According to r2SCAN0, rhombohedral GdKTe<sub>2</sub> (R-3m) (+0.8% uniaxial strain along [0001]) has a computed band gap of 2.5 eV. According to SG4, In5GaP4Sb2 (C222) has a volume of 27 Å³ per atom. At the SevenNet-0 (machine-learned potential) level, monoclinic Mo<sub>5</sub>Sc (C2/m) (-0.75% biaxial strain in the (001) plane) shows an energy relative to the unstrained cell of 0.615 meV/atom and a mean in-plane stress, positive in tension of -0.721 GPa. At the DFT (PBEsol) level, orthorhombic NO<sub>3</sub>Sr<sub>2</sub>Ta (Cmcm) shows a formation energy of -2.6 eV per atom.